## HfZrO<sub>4</sub> in Pc, Ti<sub>Hf</sub>-Y<sub>Hf</sub>, polar orthorhombic phase, Hf and Zr in alternate (001) planes, charge 0, spin 1/2, about C1 symmetry, nucleus: Zr with 7 O at 2.03 to 2.25 Å, 3.18 Å from the atom with the most spin
PBEsol on HSE06 geometries results
remark: hardly checked against measurements for such a metal; a lower, rearranged state exists; the isotropic part lacks core polarization
⁹¹Zr dipolar hyperfine term T (A∥ = a<sub>iso</sub> + 2T): -0.41 MHz

## InP:Zr (F-43m, N_Zr = 6.1×10²⁰ cm⁻³, 3.12% of In sites), neutral dopant array, unrelaxed cell (undoped r2SCAN+rVV10 lattice), site symmetry -42m, SOC off
TASK on r2SCAN geometries results
remark: not checked against measurements; another form is close in energy, and other methods may prefer it; one dopant per cell can't show mixed charge states
number of delocalized host-band carriers per dopant atom: 0.00

## monoclinic HfO<sub>2</sub> in P2<sub>1</sub>/c, Ca<sub>Hf</sub>-Cu<sub>i</sub>, lowest formation energy configuration for each q
r2SCAN results
remark: not checked against measurements
ε(0/−) − E<sub>v</sub>: 2.29 eV
pressure coefficient of ε(0/-1) − E<sub>V</sub>: 8 meV/GPa
∂(E<sub>CBM</sub> − ε(0/-1))/∂P: -3 meV/GPa

## RhAl in Pm-3m, dissolved Ru, chemical potentials bounded by the elemental phases or spontaneous vacancy formation, competing compounds not considered
r2SCAN results
remark: this method missed its lab check; this route is in doubt
Q (V_Al mechanism, equilibrium, Rh-rich, from the most stable site): 3.49 eV
activation energy for Al-vacancy-mediated diffusion at equilibrium under Al-rich conditions, referenced to the most stable site: 8.84 eV